Calculated properties

Calculations on the initial uptake of (cyclopentadienyl)tris(dimethylamido)hafnium with no inhibitor on bare Cu(111) versus amorphous SiO2 with 4.1 F per nm² (precursor partial pressure 10 Pa) with transition-state theory on optB88-vdW//r2SCAN+rVV10 (no better than guessing on published processes) (remark: r2SCAN+rVV10 missed its lab check on sticking probabilities; first steps on ideal surfaces, not a film's selectivity; one patch of a glass that a learned potential made; the limits are for a further step that takes 1 s or no time; the slab has a lower form; this approach missed its lab check on selectivity; uptake on Cu(111) may be too high) yield a lower limit of log10 of the uptake rate on Cu(111) over that on fluorinated SiO2 (150 °C) of -0.1, a lower limit of log10 of the uptake rate on Cu(111) over that on fluorinated SiO2 (250 °C) of -0.6, a lower limit of log10 of the uptake rate on Cu(111) over that on fluorinated SiO2 (350 °C) of -0.7, a upper limit of log10 of the uptake rate on Cu(111) over that on fluorinated SiO2 (150 °C) of 1.7, a upper limit of log10 of the uptake rate on Cu(111) over that on fluorinated SiO2 (250 °C) of 4.9 and a upper limit of log10 of the uptake rate on Cu(111) over that on fluorinated SiO2 (350 °C) of 6.7.